lutetium monosilicide (LuSi) (Cmcm), 0.2 at.% Si-rich; RPBE + dilute-defect thermodynamics (remark: the same calculation in r2SCAN missed its lab check on diffusion in compounds); effective Arrhenius activation energy at 300 °C for vacancy-mechanism diffusion along [010] via V_Lu, vacancy formation included 3.34 eV; Ea^eff (Lu_i, b axis, 300 °C), formation + migration 9.24 eV; Ea^eff (Si_i, b axis, 300 °C), formation + migration 3.25 eV